Computed values

We ran HSE06 at r2SCAN's lattice on S replacing As complexed with Mg replacing Ga (S_As–Mg_Ga) in zincblende GaAs (charge 0, C3v symmetry) and found that its S–Ga separation averaged over 3 neighbours of the defect's sulfur atom (64-site supercell, single-k-point sampling) is 2.447 Å and its d(Mg–S) at the defect (64-atom host supercell, 1 k-point) is 2.492 Å.